Simulation summary

compound, symmetry, functional, density [g/cm³], energy above competing phases [meV/atom], cohesive energy [eV/atom]
V2PbBaO7, Cc, r²SCAN+rVV10, 5.62, 19, 5.83